r2SCAN predicts that CoTiN2 in I-42d has a magnetic moment per atom of 0.00 μB/atom.
r2SCAN gives the barium manganite(011) surface in Pnma, No. 62 a γ<sub>surf</sub> of 0.65 J m⁻².
r2SCAN+U+rVV10 gives strontium nickelate in C2/m, No. 12 (temperature: 300) a largest eigenvalue of κ<sub>lat</sub> (r2SCAN+U, phonon BTE, T = 300 K) of 3.57 W/(m·K), a directionally averaged isotopically pure lattice thermal conductivity κ<sub>lat</sub> at 300 K from the Boltzmann transport equation with r²SCAN+U of 2.94 W/(m·K), a 4-phonon to total scattering rate ratio τ<sub>4ph</sub>⁻¹/τ<sub>tot</sub>⁻¹ for heat-carrying modes (phonon BTE, r2SCAN+U, 300 K) of 14.1 %, a phonon mean free path at 50% cumulative lattice thermal conductivity at 300 K (BTE, r2SCAN+U) of 18.9 nm, a κ<sub>L</sub> along a at 300 K (BTE, r2SCAN+U) of 2.68 W/(m·K) and a lattice thermal conductivity along the b axis at 300 K (BTE, r2SCAN+U) of 2.55 W/(m·K).
Boltzmann equation in PET-MAD, on a structure that the potential relaxed and DFT didn't gives rubidium disilicate in P-6, No. 174 (temperature: 300) an average fractional linewidth Γ/ω at T = 300 K from the phonon BTE with an ML potential of 10.59 %.